compound & system & functional & remark & result \\
\hline
SnO₂(110) (rutile, initially clean) + 1.6 HCl(ads) per nm² & periodic surface cell, 1.29 nm² in area & r2SCAN+rVV10 & sensitive to the slab's thickness & highest occupied energy level in the top half of the slab with respect to vacuum -7.92 eV; CBM of the slab's upper half vs. vacuum -5.78 eV \\
gas-phase dissociative ionization e⁻ + Te(NMe2)(OH) → Te(NMe2)⁺ + OH + 2 e⁻ & - & r2SCAN-D4//ωB97X-D3(BJ) & not checked against measurements & 0 K thermochemical threshold energy 10.04 eV \\